DFT results

grain-boundary In in fcc Rh, S11 (113)[1-10] symmetric tilt boundary, solute at the most compressed Rh site of the GB, 1 atom per 0.84 nm² by r2SCAN (remark: this method missed its lab check) → solute segregation energy, referenced to a substitutional site in bulk Rh (negative values favour segregation) 0.04 eV
interfacial Zn in the Rh(111)/Al2O3(0001) coincidence interface (alpha polymorph of Al2O3, Al-terminated), area per solute 0.75 nm², supercell with 3:1 surface cells, rotation angle 30°, in-plane strains in Al2O3 of -2.2% and -2.2% by RPBE (remark: not checked against measurements; an idealized interface, with no sites tried inside the Al2O3; the cell's two interfaces act on each other across the thin layer) → minimum segregation energy over all sites, relative to a substitutional site in bulk Rh (negative if bound) -0.25 eV